{"formula": "LiMnPO4", "sg": "Pnma", "xc": "r²SCAN+U", "Li-projected ⟨ωph⟩ [cm⁻¹]": 310, "Mn-projected ⟨ωph⟩ [cm⁻¹]": 191, "P-projected ⟨ωph⟩ [cm⁻¹]": 639, "O-projected ⟨ωph⟩ [cm⁻¹]": 499}
{"formula": "CsCeCuS3 (cesium cerium copper sulfide)", "sg": "Cmcm, #63", "xc": "r²SCAN+rVV10", "phonon free energy Fph(50 K) [meV atom⁻¹]": 30, "phonon free energy Fph(100 K) [meV atom⁻¹]": 25, "phonon free energy Fph(200 K) [meV atom⁻¹]": 4, "phonon free energy Fph(298 K) [meV atom⁻¹]": -28, "phonon free energy Fph(600 K) [meV atom⁻¹]": -168, "phonon free energy Fph(1000 K) [meV atom⁻¹]": -413}
{"formula": "tetragonal BaO4W", "xc": "r²SCAN", "linear strain along a (%) per 1% increase in volume": 0.28, "percent c-axis strain at 1% volumetric strain": 0.44}
{"formula": "ordered In0.875Ga0.125P", "sg": "F-43m, #216", "xc": "r²SCAN+rVV10 and r²SCAN", "longitudinal e_max [C m⁻²]": 0.02, "maximum longitudinal piezoelectric coefficient d33* [pC/N]": 0.2, "largest shear component of the piezoelectric strain tensor [pC/N]": 0.3, "magnitude of dh [pC/N]": 0.0, "largest longitudinal piezoelectric voltage constant [mV m/N]": 1.7, "highest electromechanical coupling constant K² (thickness mode) [%]": 0.0}